Simulation summary

Compound; Space group; Functional; Remark; Result
ZnNi4Sc; F-43m; SevenNet-l3i5 (machine-learned potential); -; V/N 12.9 Å³/atom
W2ZnLa2Pb2O12; R-3; OFR2; doubtful; conduction-band effective mass 2.15 m0